Q: What does r2SCAN+rVV10 give for the clean amorphous HfO2 surface after O-to-S exchange at 2.5 sites per nm² (1.20 nm² surface cell) (remark: a rebuilt layer, which a real surface needn't reach; from a provisional projection; one patch of a glass that a learned potential made)?
A: The arithmetic mean of the S-Hf ICOHP over added S atoms bonded to 3 Hf is -3.61 eV and the mean S-Hf bond order (ICOBI) for added S bonded to 3 Hf is 0.62.